First-principles data

Calculations on a neutral Sc-site vacancy (site 2 of 2) in Al2N6Sc3Y (No. 10) (calculated in a cell of 24 atoms) with DFT-PBEsol (remark: doubtful) yield a total magnetic moment per cell of 0.252 μB and a largest on-site spin moment of 0.030 μB.
With r2SCAN+D3(BJ), we obtain for Si replacing N (site 3 of 4) in ordered Y3Sc0.5In0.5N4 (No. 10) (substituted fraction x = 1/16) a total magnetic moment per cell of 1 μB and a largest on-site spin moment of 0.223 μB.
With hybrid DFT (HSE06), we obtain for a neutral interstitial Cu atom in H4PtSr (No. 71) (calculated in a cell of 36 atoms) (remark: doubtful) a total magnetic moment per cell of 0.000 μB and a largest on-site spin moment of 0.000 μB.
Calculations on a Mo substitutional in Ge (No. 164) (substituted fraction x = 1/36) with DFT (LDA) (remark: doubtful: the moment doesn't fit the electron count, so bands are partly filled on this k-mesh) yield a total magnetic moment per cell of 0.772 μB and a largest on-site spin moment of 0.616 μB.
Calculations on Ag substituting for Mg in MgCe2Cu2 (P4/mbm) (1 in 6) with DFT-PBEsol (remark: doubtful) yield a total magnetic moment per cell of 3.984 μB.
Calculations on a neutral Al-site vacancy in Al2BInN4 (No. 111) (calculated in a cell of 64 atoms) with MS-PBEl yield a total magnetic moment per cell of 3 μB and a largest on-site spin moment of 0.429 μB.
With DFT (r2SCAN), we obtain for a neutral Ga-site vacancy (site 1 of 3) in AlGa3N3P (No. 6) (calculated in a cell of 32 atoms) (remark: doubtful: the moment doesn't fit the electron count, so bands are partly filled on this k-mesh) a total magnetic moment per cell of 0.852 μB and a largest on-site spin moment of 0.220 μB.
With r2SCAN+D3(BJ), we obtain for neutral P on the Ga site (site 1 of 4) in ordered Ga0.5Al0.5P (No. 5) (calculated in a cell of 32 atoms) (remark: doubtful) a total magnetic moment per cell of 0.222 μB and a largest on-site spin moment of 0.032 μB.
With DFT (r2SCAN), we obtain for Se substituting for Cl (site 1 of 2) in Na2CdSnCl6 (R3) (1 in 24) a total magnetic moment per cell of 1 μB and a largest on-site spin moment of 0.244 μB.
With DFT-PBEsol, we obtain for a neutral H interstitial in HgCr2O4 (I41/amd) (28-atom cell) (remark: doubtful) a total magnetic moment per cell of 0.257 μB and a largest on-site spin moment of 2.326 μB.
Calculations on Sc replacing Gd (site 1 of 3) in monoclinic Gd2O3 (16.7% Sc doping) with LDA+U yield a total magnetic moment per cell of 35 μB and a largest on-site spin moment of 6.861 μB.
With DFT (r2SCAN), we obtain for As replacing Te in HgKTeTl (No. 216) (substituted fraction x = 1/8) a total magnetic moment per cell of 1 μB and a largest on-site spin moment of 0.266 μB.